DFT results

- Zr<sub>3</sub>ON (space group R-3): r2SCAN mean interband ε″ (800–2500 nm) 26
- YTaCo (space group P4/nmm): r2SCAN elastic modulus c<sub>11</sub> 196 GPa, elastic modulus c<sub>12</sub> 93.2 GPa, elastic modulus c<sub>13</sub> 79.0 GPa, elastic modulus c<sub>33</sub> 153 GPa, elastic modulus c<sub>44</sub> 37.4 GPa, elastic modulus c<sub>66</sub> 54.6 GPa
- PdPt<sub>2</sub>AgB (space group P4/mmm): r2SCAN mean Pd Bader volume 15.4 Å^3, mean Pt Bader volume 17.9 Å^3, mean Ag Bader volume 16.0 Å^3, mean B Bader volume 5.6 Å^3
- LaIr<sub>2</sub>Si (space group Cmcm): r2SCAN mean interband ε″ (800–2500 nm) 26
- PbO (space group Cmce): r2SCAN+rVV10 hole DOS effective mass 1.8 mₑ, effective DOS N<sub>v</sub> (T = 300 K) 6.3e+19 cm^-3, valence-band separation E<sub>v1</sub> − E<sub>v2</sub> 0.35 eV
- ordered Ba<sub>0.5</sub>Sr<sub>0.5</sub>Ga<sub>2</sub>O<sub>4</sub> (space group Imm2): r2SCAN shifted to the HSE06 gap photon energy at which the direct absorption coefficient reaches 1 μm⁻¹ 4.98 eV, theoretical absorption onset relative to the band gap 0.04 eV, photon energy at which the direct absorption coefficient reaches 10 μm⁻¹ 5.51 eV, coefficient of direct absorption for 589 nm light 0.00 per μm, ideal solar cell efficiency η (thickness L = 0.5 μm, direct absorption) 0.0 %
- NaPr<sub>2</sub>OsO<sub>6</sub> (space group P2<sub>1</sub>/c): r2SCAN electron DOS mass m<sub>de</sub> 13 mₑ, effective density of states in the conduction band at 300 K 1.2e+21 cm^-3, energy offset of the next same-spin conduction band 0.00 eV, effective hole mass 13 mₑ, hole DOS effective mass 14 mₑ, effective DOS N<sub>v</sub> (T = 300 K) 1.3e+21 cm^-3
- ordered K<sub>0.5</sub>Na<sub>0.5</sub>BCl<sub>4</sub> (space group R-3): r2SCAN + spin-orbit coupling energy separation of the spin-split valence bands 0.00 meV, k-linear spin-splitting coefficient of the valence band 0.00 eV Å, conduction band spin-splitting energy 0.00 meV, spin-splitting coefficient α for conduction electrons 0.00 eV Å
- Ca<sub>3</sub>La<sub>2</sub>Rh<sub>2</sub> (space group C2/m): r2SCAN bare conduction-electron plasma energy E<sub>p</sub> 2.19 eV, smallest principal Drude plasma energy ħω_p 2.00 eV, lowest bulk plasmon energy 9.38 eV, −ε′/ε″ (633 nm) 0.02, solar absorptance α<sub>s</sub> (opaque) 45 %, visible light transmittance of a 10 nm film 32 %
- Li<sub>4</sub>NBr (space group R-3m): HSE06 theoretical smallest direct gap 2.93 eV, theoretical fundamental gap including spin–orbit effects 2.77 eV
- KSnP (space group P6<sub>3</sub>mc): HSE06 theoretical E<sub>g</sub> 1.46 eV
- BaMg<sub>2</sub>RuGa (space group P4/mmm), Ru-99 Mossbauer data: r2SCAN Ru Mössbauer shift δ (w.r.t. Ru metal) -0.34 mm/s, Mössbauer quadrupole coupling of ruthenium -0.30 mm/s, EFG tensor eigenvalue V<sub>zz</sub> for Ru -3.93 ×10²¹ V/m², (V<sub>xx</sub> − V<sub>yy</sub>)/V<sub>zz</sub> at the Ru site 0.00